We ran GGA-PBEsol on wurtzite-type AlN with indium substituted on 8.33% and yttrium on 8.33% of the cation sites (stress-free, one quasi-random Al40In4Y4N48 cell, single domain) (remark: not checked against measurements) and found that its 33 component of the piezoelectric stress tensor e is 1.61 C/m2, its 31 component of the piezoelectric stress tensor e is -0.65 C/m2, its 15 component of the piezoelectric stress tensor e is -0.39 C/m2 and its e31,f piezoelectric coefficient of a substrate-clamped film is -1.24 C/m2.
We ran CCSD(T)//PBE0-D3(BJ) on the gas-phase reaction P(NMe2)3 + HF → PF(NMe2)2 + HNMe2 (remark: not checked against measurements) and found that its ΔrH(298 K) is -44.7 kJ/mol.